Simulation summary

r2SCAN+rVV10 predicts that GdKSeS (R3m, No. 160) has an average electron effective mass of 0.70 m₀. r2SCAN meta-GGA gives NaAg2(HF2)F2 (Fmm2) an average electron effective mass of 0.55 m₀. r2SCAN+U gives Ti₂MgO₄ (P1, No. 1) an average electron effective mass of 3.90 m₀. r2SCAN meta-GGA predicts that V₂ErNa₃O₈ (P2₁/c, No. 14) has an average electron effective mass of 2.60 m₀.